Computed values

crystal & space group & system & method & remark & result \\
\hline
Li2MgIn & Fm-3m & - & DFT-PBEsol & - & lattice parameter a 6.635 Å \\
a 6-atom W cluster on α-cristobalite SiO2(101) with 4.9 single silanols per nm² & - & lowest heaped or upright form & r2SCAN+rVV10 & may include a change of the surface itself & shortest W-W internuclear distance in the cluster 2.35 Å; d$_{min}$(O_surf) 2.12 Å; net Bader charge of the cluster 0.92 e; cluster-projected net spin moment, Hirshfeld scheme 0.0 μB; adhesion energy relative to the free cluster frozen in its supported geometry (positive = bound) 3.63 eV \\
Σ17(410)[001] symmetric tilt grain boundary of fcc silver & - & - & DFT-PBEsol & not checked against measurements & W$_{sep}$ (work of separation) 1.73 J/m² \\
the gas-phase reaction GaCl2(dmp) → GaCl2 + dmp & - & dmp: 3-dimethylaminopropyl & a collision-limit estimate on CCSD(T)//PBE0-D3(BJ) & not checked against measurements & log10 of an upper bound on the high-pressure rate constant in s⁻¹ at 200 °C -25.4; log10 of an upper bound on the high-pressure rate constant in s⁻¹ at 300 °C -17.3; log10 of an upper bound on the high-pressure rate constant in s⁻¹ at 400 °C -11.6 \\
beta-gallium sesquioxide & C2/m, monoclinic & Zr$_{\mathrm{Ga}}$, charge +1, on the Ga site with 6 O at 1.94 to 2.07 Å & DFT-r2SCAN & such values missed their lab check & initial-state O 1s core-level binding-energy shift relative to the perfect crystal (single atom 2.0 Å from the defect center, lower value of the 2 inequivalent sites at that distance) 0.63 eV; average initial-state O 1s core-level shift (CLS, binding-energy scale) from pristine bulk for 2 atoms in the shell 2.0 Å from the defect center, higher in value of the shell's 2 environments 0.69 eV; defect-induced change in the 1s binding energy of one oxygen atom 2.1 Å from the center of the defect (initial-state model, relative to the perfect crystal) 0.37 eV; initial-state O 1s core-level binding-energy shift relative to the perfect crystal, averaged over 2 atoms 2.2 Å from the defect center 0.40 eV; defect-induced change in the 1s binding energy of one oxygen atom 3.2 Å from the center of the defect (initial-state model, relative to the perfect crystal) 0.56 eV \\
reaction NH$_3$* + F* → NH$_2$* + HF* on the Al/Ir-terminated IrAl(110) surface & - & - & harmonic transition-state theory on RPBE//rev-vdW-DF2 & - & log₁₀(k_−1/s⁻¹), reverse step, per site with θ = 1 for each reacting adsorbate, T = 300 °C 9.4 \\
β-trisilicon tetranitride & - & As$_{\mathrm{N}}$, charge +1, spin 1/2, on the N site with 3 Si at a mean 1.73 Å, about C3h symmetry, nucleus: Si with 4 N at 1.72 to 1.74 Å, 3.98 Å from the atom with the most spin, mean of 6 alike & DD-PBE0 on HSE06 geometries & this charge is never the stable one; the isotropic part lacks core polarization & ²⁹Si Fermi contact term -0.74 MHz; anisotropic ²⁹Si hyperfine constant b (A∥ = a + 2b) -0.21 MHz \\
the reaction CHOH* → HCO* + H* on Al-terminated RuAl(100) & - & - & RPBE//rev-vdW-DF2 & - & intrinsic activation energy of the surface step, from the adsorbed reactant 0.65 eV \\